Formula & Symmetry & Case & Method & Density of states within about 0.2 eV of the Fermi level [states/eV per atom] \\
\hline
CaZn3Al & I4mm & P = 2 GPa & DFT-PBEsol & 0.410 \\
V2SiSb3 & P-4m2 & - & r²SCAN-L & 0.525 \\